formula & space group & method & excess enthalpy over a mechanical mixture of Pmm2 In$_{2}$GaAlAs$_{4}$ and Pmm2 In$_{2}$GaAlP$_{4}$ [meV/atom] \\
\hline
In$_{2}$GaAlAs$_{2}$P$_{2}$ & No. 25 & PBE+D3 & 7.531 \\